{"formula": "bismuth scandate (BiScO3)", "sg": "C2/c", "xc": "HSE06 hybrid DFT", "calculated least direct gap [eV]": 4.16, "calculated band gap with spin-orbit coupling [eV]": 3.71, "density [g/cm³]": 7.27, "energy above competing phases [meV/atom]": 36}